NaCl-type gadolinium monobismuthide by SOGGA -> computed band-gap energy 0.0 eV
Pd₄NiAl₅ [P4/mmm] by r2SCAN+rVV10 -> computed band-gap energy 0.0 eV